Calculations on a SnSiO4(100) slab (space group No. 31) (d_slab = 8.9 Å) with PBE0@PBE yield a theoretical minimum direct energy gap of 2.980 eV.
With TPSS, we obtain for AlGaInAs3 (space group No. 44) a theoretical minimum direct energy gap of 0.435 eV.